Simulation summary

At the r2SCAN ΔSCF level, an In atom (with a share of the trapped electrons; neighbours O at 2.18, 2.25, 2.26, 2.36 and 2.43 Å; nearest metal Zn at 2.84 Å; 1.83 Å from the defect) at an O vacancy (charge 0; the missing O was bonded to 1 In and 2 Zn; nearest metals Zn at 1.7 Å, Zn at 1.8 Å, In at 1.8 Å, In at 3.2 Å and Ga at 3.5 Å) in a-In–Ga–Zn–O with cation ratio In:Ga:Zn = 3:1:2 (remark: not checked against measurements; a learned potential made the glass) shows an In 3d core-level binding energy shift relative to the In average in the defect-free film of -0.02 eV.
According to rev-vdW-DF2//r2SCAN+rVV10, ClF3 adsorbed on hydroxylated wurtzite ZnO(0001), with 5.6 bridging OH per nm² (coverage 0.92 per nm², intact) (remark: not checked against measurements; partly dissociated, with a bond stretched by over 18%; the slab has an unscreened polarization field; at best metastable, as a reacted form is lower in r2SCAN+rVV10; a bond of the surface opens) has an adsorption energy E_ads (negative = exothermic) of -1.95 eV.
At the CCSD(T)//ωB97X-D3(BJ) level, the gas-phase ion-pair formation e⁻ + Ga(SiMe3)Cl2 → GaCl2⁻ + SiMe3⁺ + e⁻ (remark: not checked against measurements) shows a thermodynamic energy threshold E_thr at 0 K of 6.35 eV.
At the PBEsol level, polar orthorhombic (Pca21) HfO2 with N on 3.12% of the anion sites and H on 3.12% of the anion sites (stress-free, Hf32O60N2H2 cell, uniform polarization reversal with the polar and spacer layers swapping roles) (remark: the same calculation in r2SCAN+rVV10 missed its lab check; another path to the same state is lower; real films switch at far lower fields) shows a theoretical intrinsic coercivity from the steepest slope of the polarization-reversal path, forward of 18.9 MV/cm and an intrinsic Ec from the steepest slope of the path (backward) of 13.8 MV/cm.